[rVV10] monoclinic C12H14N2O2Te4 in No. 14: G_Hill = 4.55 GPa, modulus of elasticity (Hill average) = 12.16 GPa, polycrystalline Poisson's ratio ν (Hill average) = 0.337
[DFT-r2SCAN] Ta2W3N5 in Amm2, at 2.5 GPa: average volume per atom = 10.4 Å³ per atom
[DFT-r2SCAN] hexagonal intermetallic SrCd3Al2 in No. 191, using the SrAg3Al2 cell parameters: B0 = 89 GPa
[DFT-PBEsol] orthorhombic intermetallic FeIr3Ni2 in No. 65, using the FeCo3Ni2 cell parameters: polycrystalline longitudinal sound velocity = 7.058 km s⁻¹, transverse sound velocity vt of the polycrystalline aggregate = 3.704 km s⁻¹, θD^el = 562.7 K
[mBEEF] tetragonal intermetallic FePdPt2Ni4 in No. 115: density of states N(E) averaged over approximately EF ± 0.4 eV = 0.775 states/eV per atom, spin polarisation in the vicinity of the Fermi level = -59.81 %, largest single-site spin moment (m_max) = 3.249 μ_B
[DFT-r2SCAN] hexagonal intermetallic CrWPt6 in No. 187: θD^el = 289.9 K
[DFT-r2SCAN] rhombohedral intermetallic Zr4Ru in No. 166: D_calc = 7.530 g/cc, nearest-neighbor distance averaged over all atoms = 2.796 angstrom, lattice parameter a = 4.859 angstrom, lattice parameter c = 15.07 angstrom, average distance from the Zr site to its first coordination shell = 3.106 angstrom
[DFT-r2SCAN] tetragonal intermetallic Pd3Ag2 in No. 123: density of states N(E) averaged over approximately EF ± 0.2 eV = 0.745 states/eV per atom